First-principles data

ScTi4Ni4CuGe5 [Imm2] by HSE06 → net spin moment 0.00 μB/atom
Ti₂Ga₂O₇ [#87] by r2SCAN → net spin moment 0.00 μB/atom
V₂Hg₃O₆ [#12] by r2SCAN → net spin moment 0.00 μB/atom
SrLiPO₄ [#173] by r2SCAN → net spin moment 0.00 μB/atom
Ti₃Sr₃O₈ [#51] by r2SCAN (remark: the magnetic order is undecided) → net spin moment 0.03 μB/atom
Al₆Ca₃LiO₁₂ [#160] by r2SCAN (remark: the magnetic order is undecided) → net spin moment 0.05 μB/atom
Ag₂BaSe₂ [#62] by HSE06+D3 → net spin moment 0.00 μB/atom
ScVO3 [Pnma] by HSE06 → net spin moment 0.00 μB/atom
CsTlZrTe2Se [P21/c] by r2SCAN → net spin moment 0.00 μB/atom
NiBeAs₂O₇ [#1] by r2SCAN+U (remark: the magnetic order is undecided) → net spin moment 0.18 μB/atom
Ni₃CoFeCe [#187] by r2SCAN → net spin moment 0.74 μB/atom
In₃Au₅PdLa₂Ca [#119] by r2SCAN → net spin moment 0.00 μB/atom
Ta₂Sc₂SrBa₃O₁₂ [#224] by HSEsol → net spin moment 0.00 μB/atom
Ti₂CaO₄ [#63] by r2SCAN+U → net spin moment 0.00 μB/atom
AlGe₂S₄ [#227] by r2SCAN+rVV10 → net spin moment 0.00 μB/atom
Sr2MgH4F2 [I4/mmm] by r2SCAN → net spin moment 0.00 μB/atom
Li2La3Se4 [R-3m] by r2SCAN+rVV10 → net spin moment 0.00 μB/atom
Zn₃Ag₆Cu₂Si₂ [#65] by r2SCAN → net spin moment 0.00 μB/atom
ZrMgSb [#129] by r2SCAN → net spin moment 0.00 μB/atom
TaO₂F [#152] by r2SCAN → net spin moment 0.00 μB/atom
half-Heusler PtMgSb [#216] by r2SCAN → net spin moment 0.00 μB/atom
LaCaO₂ [#141] by r2SCAN → net spin moment 0.00 μB/atom
Zn₂GeSiN₄ [#4] by r2SCAN → net spin moment 0.00 μB/atom
PHF₄ [#62] by r2SCAN+rVV10 → net spin moment 0.00 μB/atom